First-principles data

| crystal | case | functional | remark | tensile (+) or compressive (−) surface stress along the cell's 5.12 Å axis [N/m] | surface stress component perpendicular to the 5.12 Å axis (positive in tension) [N/m] | magnitude of the shear component of the surface stress along the 5.12 Å axis [N/m] |
|---|---|---|---|---|---|---|
| a free-standing (11-20) film of 6 cation layers cut from α (corundum, R-3c) Al2O3 | indexed on a 4.8 × 4.8 × 13.0 Å cell, with 1 NH3 taken up on each face per 36 Å² cell | r2SCAN+rVV10 | not checked against measurements | 0.11 | 3.29 | 1.59 |
| a free-standing (100) film of 6 cation layers cut from antipolar orthorhombic (Pbca) HfO2 | indexed on a 10.0 × 5.2 × 5.0 Å cell, at +1.5% biaxial strain, bare | r2SCAN+rVV10 | not checked against measurements; it may have no barrier to the lower form; only metastable | -2.77 | 0.04 | 0.00 |
| substrate-free brookite-type TiO2 film ((010) orientation, 7 cation layers) | indexed on a 9.2 × 5.4 × 5.1 Å cell, bare | r2SCAN+rVV10 | not checked against measurements | 0.78 | -2.22 | 0.00 |